DFT results

At the harmonic transition-state theory on r2SCAN+rVV10//rev-vdW-DF2 level, Br atom transfer from adsorbed CH3Br to the Al-terminated Al3Ti(110) surface, leaving CH3* (remark: the same calculation in rev-vdW-DF2 missed its lab check on barriers) shows a log10 of the forward rate constant in s⁻¹ at 200 °C of 5.4, a log10 of the forward rate constant in s⁻¹ at 300 °C of 6.7, a log10 of the forward rate constant in s⁻¹ at 400 °C of 7.5, a log10 k_b (s⁻¹ per site, unit coverages) at 300 °C of -6.7 and a log10 γ at 300 °C, γ = reaction probability per gas-surface collision of -5.0.
At the r²SCAN level, a random hcp Ru0.5Re0.5 alloy shows an a-axis length of 2.736 Å, a lattice constant c of 4.344 Å, a mean first-neighbor Re-Re distance of 2.718 Å, a mean d(Re-Ru) of 2.710 Å and a mean first-neighbor Ru-Ru distance of 2.707 Å.
At the r²SCAN level, a Ga atom (neighbours O at 1.84, 1.84, 1.85 and 1.86 Å; nearest metal Ga at 3.09 Å; 4.5 Å from the defect) at an O vacancy holding one H (charge 0; as H on metal; the missing O was bonded to 3 Ga; nearest metals Ga at 1.8 Å, Ga at 2.0 Å, Ga at 2.2 Å, Ga at 3.2 Å and Ga at 3.3 Å) in Ga2O3 in the amorphous state (remark: not checked against measurements; a learned potential made the glass; this method's Ga and In couplings were 30 to 70% too small in two measured radicals; the isotropic part lacks core polarization; this form is never the stable one in HSE06) shows a ⁶⁹Ga isotropic hyperfine coupling constant of 128 MHz, a principal value of A(⁶⁹Ga) with the smallest magnitude of 125 MHz, a principal ⁶⁹Ga HFCC (middle in magnitude) of 125 MHz and a principal ⁶⁹Ga HFCC (largest in magnitude) of 134 MHz.
At the GGA-PBEsol level, the band of the rock of CH3 bonded to Si (mixed with the wag of SiH2 bonded to C and Si; 2 modes per cell) at the reacting site after the step SiH3CH3(g) → SiH2CH3* + H* (at the two atoms of one dimer (bare Si and bare Si)) on bare Si(001)-2×1 (lateral cell size 2.4 nm²) (remark: the product may have lower forms) shows a harmonic freq. (intensity-weighted avg.) of 824 1/cm.
At the DFT-LDA level, Ca-doped polar orthorhombic Hf0.5Zr0.5O2 (Pca2₁) with Ca on 3.12% of cation sites and charge-compensating vacancies on 1.56% of O sites (film constrained in plane to the (111) net of the polar phase, biaxially strained by -2%, own lowest-energy orientation, alloy modeled by one Zr16Hf15CaO63 SQS) (remark: not checked against measurements) shows a min(a_pc, b_pc, c_pc) of 4.973 Å, an intermediate-length cell edge in the pseudocubic setting of 5.005 Å and a maximum pseudocubic lattice parameter of 5.153 Å.
At the DD-RSH-CAM level, magnesium in an interstitial position in monoclinic diarsenic triselenide [P21/c] shows a shortest Mg–Se bond length, q = +2 of 2.66 Å and a shortest Mg–Se bond length, q = 0 of 2.54 Å.
At the r2SCAN+rVV10 level, the tetragonal (P42/nmc) phase of HfO2 doped with Tm on 12.5% of cation sites, with 3.12% of the O sites vacant for charge compensation (no applied stress, one SQS realization with cell contents Hf28Tm4O62) (remark: the tetragonal cell is distorted, and is tetragonal only on average; the atoms moved further after the cell was relaxed, which leaves some stress; nearer to cubic than to tetragonal) shows an average volume per cation of 33.26 Å^3.
According to r2SCAN ΔSCF, an O atom (neighbours Ga at 1.91 Å (which has 5 O), Ga at 1.92 Å (5 O), Zn at 1.94 Å (4 O); 2.79 Å from the defect) at an O vacancy holding one H (charge +1; as H on metal; the missing O was bonded to 1 Ga and 3 Zn; nearest metals Ga at 1.8 Å, Zn at 1.9 Å, Zn at 2.9 Å, Zn at 3.1 Å and Ga at 3.3 Å) in InGaZnO4 quenched into the amorphous state at 3 K ps⁻¹ (remark: not checked against measurements; a learned potential made the glass; includes a lasting rearrangement of the glass; without the cell's charged background, about 0.2 eV higher per unit of positive charge) has a core-electron binding energy shift ΔCEBE of O 1s from the O mean in the defect-free film of 0.30 eV.
At the TASK on r2SCAN geometries level, bulk Ge (Fd-3m) containing P_Ge defects at a site fraction of 1.56% (6.8×10²⁰ cm⁻³) (neutral dopants in a periodic supercell, undoped r2SCAN lattice parameters, without SOC, CBM taken at L) (remark: not checked against measurements; the band edge that is followed isn't the host's outermost in this method) shows a calculated bandgap of the undoped material of 0.785 eV.
According to GGA-PBEsol, interstitial argon diffusion in monoclinic zirconium(IV) oxide (path: the lowest for long-range travel within one plane, charge 0) (remark: not checked against measurements) has a migration barrier of 2.30 eV, a migration volume (positive if pressure raises the barrier) of 9.0 Å^3, a strain derivative of the migration barrier for biaxial strain in the (001) plane (tensile positive) of -234 meV/% and a change in migration barrier per unit tensile strain, uniaxial stress along [100] of -61 meV/%.
At the DD-RSH-CAM level, molybdenum in an interstitial position in ferroelectric lithium metaniobate (remark: a lower state may be missing; less sure for a partly filled d or f shell; a charge may not be stable; the guest may have taken a host atom's site; this method missed its lab check) shows a transition level (5+/4+) above E_v of 3.22 eV, a transition level (5+/4+) below E_c of 3.07 eV, a triple donor level (3+/2+) above E_v of 4.96 eV and a triple donor level (3+/2+) below E_c of 1.33 eV.
Measurements on GaN (P63mc) find a defect level above the valence band of 100 meV (for Be, acceptor, approximate, shallow Be-related state, photoluminescence). According to r²SCAN, beryllium on the gallium site in wurtzite gallium mononitride [P63mc] (most stable configuration of each charge state) (remark: one charge would lose its carrier to a band; not checked against measurements) has an acceptor ionization energy (0/-) of -0.06 eV, a shift per unit pressure of the (0/-1) defect level measured from the valence band edge, E_T − E_V of -18 meV/GPa and a pressure coefficient of the energy separation from the (0/-1) level up to the CBM of 54 meV/GPa.
According to HSE, Ir on Si's site in α-quartz SiO2 [P3221] (net spin 2 μB at charge -3 and 1 μB at charge -4) (remark: the spin is unsure; an unsure charge correction) has an offset ΔQ of the potential energy curve minima for charge states -3 and -4 of 2.41 amu^½ Å and a maximum atomic displacement between charge states -3 and -4 of 0.17 Å.
According to r2SCAN-D4//ωB97X-D3(BJ), the gas-phase dissociative ionization e⁻ + CoCp(OH2) → Co(OH2)⁺ + Cp + 2 e⁻ (remark: not checked against measurements) has an E_th (thermochemical, 0 K) of 9.88 eV.
At the RPBE//rev-vdW-DF2 level, the reaction Ru(dmbd)* + O* → Ru* + CH3C(CH2)C(CH3)CH2O* on Ru(10-15) (dmbd: 2,3-dimethylbutadiene) (remark: this method puts whole depositions too far uphill) shows a ΔE_r (each adsorbed species calculated separately) of 0.91 eV.
According to HSE06 on r2SCAN+rVV10 geometries, GaN (wurtzite), Sc content 25% of cation sites ((0001) thin film, in-plane biaxial strain -2%, one Ga36Sc12N48 quasirandom supercell, homogeneous ferroelectric switching along the path through the planar h-BN-like configuration) has a calculated E_g (at the transition state) of 3.45 eV.
According to r²SCAN, Si3Ge (P-4m2) with In on 1.56% of the Ge sites (1.9×10²⁰ cm⁻³) (ordered alloy, periodic array of neutral dopants, at the undoped r2SCAN lattice, no spin-orbit coupling) (remark: not checked against measurements) has a shift of the valence band maximum on doping, referenced to the host atomic cores of 0.074 eV, a spectral weight retained by the valence band edge of 83 %, an In contribution to the valence band maximum of 3.9 %, a change in CBM energy due to doping, with the host atom cores as reference of 0.017 eV, a CBM spectral weight of 99 % and an atom-projected weight of In at the conduction band edge E_C of 0.7 %.
According to DFT-LDA, Al0.75Sc0.25N (wurtzite), Y content 16.7% of cation sites ((0001) film, +1% epitaxial strain, one Al28Sc12Y8N48 SQS supercell) (remark: the same calculation in r2SCAN+rVV10 missed its lab check) has an ion-clamped dielectric constant perpendicular to c of 5.71 and an ε_zz^∞ (z ∥ c) of 5.97.
At the r²SCAN level, an Ga atom dissolved interstitially in amorphous Al2O3 (charge 0 e, most stable site in each amorphous cell, cell-averaged) (remark: a learned potential made the glass; charge or spin leaves the guest in some cells) shows a net atomic charge of Ga from Bader analysis of 0.29 e and a N↑ − N↓ of 1 Bohr magnetons.
At the harmonic transition-state theory on optB88-vdW//rev-vdW-DF2 level, the elementary step cyclo[CH(SiCl2)CHCHCHCH]* ⟶ cyclo[CH(SiCl)CHCHCHCH]* + Cl* on the Ru/Si-terminated (110) facet of RuSi in the CsCl structure (remark: the same calculation in rev-vdW-DF2 missed its lab check on barriers) shows a log10 of the forward rate constant in s⁻¹ at 200 °C of 5.6, a log10 of the forward rate constant in s⁻¹ at 300 °C of 6.9, a log10 of the forward rate constant in s⁻¹ at 400 °C of 7.7 and a log10 k_b (s⁻¹ per site, unit coverages) at 300 °C of 9.5.
According to scalar-relativistic Hartree-Fock, the isolated neutral K–Nb diatomic system (lowest state found, E(AB) − E(A) − E(B)) (remark: not checked against measurements) has a two-body interaction energy at 0.6 Å separation of 825.0 eV, a two-body interaction energy at 0.7 Å separation of 511.2 eV, a two-body interaction energy at 0.8 Å separation of 323.9 eV, a two-body interaction energy at 0.9 Å separation of 206.5 eV, a two-body interaction energy at 1 Å separation of 135.8 eV and a two-body interaction energy at 1.1 Å separation of 91.64 eV.
According to r2SCAN+rVV10, a surface Si atom (bonded to 3 Co and 3 Si, and to O and C of the adsorbate; 0.2 Å below the adsorbate-free surface's top heavy atom) beside reacted Co2(CO)8 (split into 2 × C4CoO4 (on Co and Si)) on bare CoSi2(111) slab whose topmost trilayer is Si–Co–Si (areal coverage of 0.91 per square nanometer) (remark: other products may be lower) has a distance from Si to its nearest bonded Co neighbour of 2.21 Å, a largest bonded Si–Co distance of 2.33 Å, a shortest Si–Si bond length of 2.50 Å, a longest Si–Si bond of 2.55 Å, a Si(surface)-O(adsorbate) bond distance of 1.80 Å and a Si(surface)-C(adsorbate) bond distance of 2.12 Å.
According to HSE06-D3(BJ)//r2SCAN+rVV10, an inhibitor layer of (tert-butyl)(dimethylamino)dimethylsilane (bound by SiMe2(tBu)(NMe2) + H* → SiC6H15* + C2H7N) on amorphous HfO2 with 6.7 OH/nm² (lateral cell area: 1.19 nm²) (remark: r2SCAN+rVV10 missed its lab check on layers' densities and losses; one patch of a glass that a learned potential made; this layer may not form) has a maximum coverage before sites run out or added molecules gain over 0.5 eV less than the first of 1.7 molecules per nm².
At the r²SCAN level, an O vacancy with added F near the interface of amorphous HfO2 on amorphous In3GaZn2O8 (0.1 Å into the amorphous HfO2 from interface 1) (remark: one site in one model; a lower structure may be missing; not checked against measurements) shows a dissociation energy for release of a free F atom, E_F = E_VBM of a-In3GaZn2O8 of 3.40 eV, a fluorine binding energy (positive when bound, relative to the free atom) for a midgap Fermi level in amorphous In3GaZn2O8 of 3.99 eV and an energy released on binding a free F atom, with the Fermi level at the conduction-band minimum of amorphous In3GaZn2O8 of 4.58 eV.
At the PBEsol + Kubo-Greenwood level, randomly placed Zr atoms on Al sites in Al3Zr [Pm-3m] (5.8 per 100 lattice sites, or 8% of the Al sites, atoms at rest, averaged over directions) (remark: not checked against measurements) shows an electrical resistivity in the T → 0 limit of 99.9 uOhm cm and a residual electrical resistivity normalized by defect concentration of 17 μΩ cm per % of sites.
According to GGA-PBEsol, interstitial titanium diffusion in sinoite (disilicon dinitride oxide) (path: the lowest for long-range travel along one line, charge +2) (remark: a rival form or path lies close; the supercell may bias an open shell's anisotropy; not checked against measurements) has a strain derivative of the migration barrier for biaxial strain in the (001) plane (tensile positive) of -121 meV/% and a change in migration barrier per unit tensile strain, uniaxial stress along [100] of 0 meV/%.
At the HSE level, the nitrogen vacancy paired with antisite silicon on the nitrogen sublattice in β-trisilicon tetranitride (charge -3, spin 1/2, on the N site with 3 Si at a mean 1.74 Å and the N site with 3 Si at a mean 1.74 Å, about C1 symmetry, nucleus: Si with 4 N at 1.69 to 1.75 Å, 5.23 Å from the atom with the most spin) (remark: the isotropic part lacks core polarization) shows an isotropic hyperfine interaction with the ²⁹Si nucleus of -50.4 MHz and a ²⁹Si anisotropic hyperfine parameter b (with A∥ = a + 2b) of -2.20 MHz.
According to rev-vdW-DF2, Cl loss from Ta(CH3)3Cl* to give Ta(CH3)3* and Cl* on the N-terminated (10-11) facet of epsilon-TaN has a d(Ta–Cl) at the transition state for the bond being cleaved of 3.25 Å, a magnitude of the imaginary vibrational wavenumber at the saddle point, slab kept rigid of 60 1/cm, a transition-state net Bader charge of the adsorbate of -0.24 e and a zero-point vibrational energy correction to the forward reaction barrier of 0.00 eV.
According to r²SCAN, an undercoordinated Si atom with three Si neighbours near the interface of a HfO2/SiO2 stack on Si(001) (0.6 Å into the Si from interface 4, the lower (001) face of Si against SiO2, total charge 0, reaction: Si-F + H2O → Si-OH + HF) (remark: one path at one site in one model; not checked against measurements) has a forward energy barrier of 1.33 eV, a reverse barrier of 1.01 eV and an energy of the final state relative to the initial state of 0.32 eV.
At the PBE0-D3(BJ) level, gaseous RuF5 (10 Pa in 100 Pa of N2) (remark: not checked against measurements; a ground state's spin is unsure) shows a log10 of the monomeric fraction of all formula units in equilibrium at 100 °C of -4.8, a log10 of the monomeric fraction of all formula units in equilibrium at 200 °C of -2.1, a log10 of the monomeric fraction of all formula units in equilibrium at 300 °C of -0.5 and a log10 of the monomeric fraction of all formula units in equilibrium at 400 °C of 0.0.
At the rev-vdW-DF2//r2SCAN+rVV10 level, the removal of one surface atom as IrI3(g) on I-adsorbed Ir(111) (θ = 11.8 I/nm², initially adsorbate-free surface) (lateral cell area of 0.76 nm²) (remark: not checked against measurements; a rebuilt layer, which a real surface needn't reach; an upper bound) shows a removal energy at the easiest site found, with any ligands taken from the surface of 3.07 eV.
At the GGA-PBEsol level, CsCl-type LaMg (r2SCAN lattice parameters and atomic positions) shows a ρλ at constant λ of 15.7 ×10⁻¹⁶ Ω m².